DFT results

wurtzite GaN (P63mc), Sc on Ga's site next to a vacancy of N, charge +2, spin 1/2, about Cs symmetry, nucleus: N with 4 Ga at 1.90 to 1.98 Å, 3.73 Å from the atom with the most spin, mean of 4 alike by r²SCAN on HSE06 geometries -> quadrupolar coupling constant C$_{Q}$ for nitrogen-14 0.73 MHz, Voronoi spin population of the atom 0.035 electrons
cubic BN (F$\bar{4}$3m), H–Mg defect pair (H$_{\mathrm{i}}$–Mg$_{\mathrm{B}}$), charge +1, spin 1/2, about Cs symmetry, nucleus: N with 3 B at 1.52 Å and 1 Mg at 1.86 Å, with the most spin by r²SCAN on HSE06 geometries (remark: probably depends on the cell's size; the sign means little, as η is near 1) -> quadrupolar coupling constant C$_{Q}$ for nitrogen-14 -1.18 MHz
wurtzite AlN (P63mc), Mg on Al's site next to Mg on Al's site, charge -1, spin 1/2, about Cs symmetry, nucleus: N with 3 Al at 1.84 to 1.87 Å and 1 Mg at 2.01 Å, 3.23 Å from the atom with the most spin, mean of 2 alike by r²SCAN on HSE06 geometries -> quadrupolar coupling constant C$_{Q}$ for nitrogen-14 -0.43 MHz, Voronoi spin population of the atom 0.048 electrons
orthorhombic HfO$_{2}$ (Pca2$_{1}$), Zr–N defect pair (ZrHf–NO), charge 0, spin 1/2, on the O site with 3 Hf at a mean 2.10 Å, about C1 symmetry, nucleus: N with 2 Hf at 2.10 to 2.18 Å and 1 Zr at 2.19 Å, part of the defect and with the most spin by r²SCAN on HSE06 geometries (remark: the electron may be partly the host's own) -> quadrupolar coupling constant C$_{Q}$ for nitrogen-14 5.94 MHz, Voronoi spin population of the atom 0.824 electrons
beta-N$_{4}$Si$_{3}$, Mg–Ge defect pair (MgSi–GeSi), charge -1, spin 1/2, about Cs symmetry, nucleus: N with 1 Si at 1.73 Å, 1 Ge at 1.82 Å and 1 Mg at 2.00 Å, with the most spin by r²SCAN on HSE06 geometries (remark: the sign means little, as η is near 1) -> quadrupolar coupling constant C$_{Q}$ for nitrogen-14 4.16 MHz
baddeleyite (O$_{2}$Zr), Sr–N defect pair (SrZr–NO), charge +2, spin 1/2, on the O site with 3 Zr at a mean 2.09 Å, about C1 symmetry, nucleus: N with 2 O at 1.34 to 1.36 Å and 2 Zr at 2.41 to 2.63 Å, part of the defect and with the most spin by r²SCAN on HSE06 geometries -> quadrupolar coupling constant C$_{Q}$ for nitrogen-14 4.98 MHz, Voronoi spin population of the atom 0.626 electrons